Computed values

BaYAu2Sb2 in P-3m1 | r2SCAN+rVV10 | ε2^inter(3 eV): 9.6 | ε2^inter(5 eV): 9.3